DFT results

HSE06 gives orthorhombic K$_6$LiFe$_{24}$S$_{26}$Cl (No. 25) a theoretical band gap of 1.54 eV.

r²SCAN+rVV10 gives monoclinic C$_9$H$_{16}$O$_5$ (No. 4) an electron density of states mass of 3.1 m_e, an effective density of conduction states at 300 K of 1.4e+20 per cm³, a distance to the next conduction band of 0.21 eV, a hole mass of 17 m_e, a hole density of states mass of 16 m_e and an effective density of valence states at 300 K of 1.6e+21 per cm³.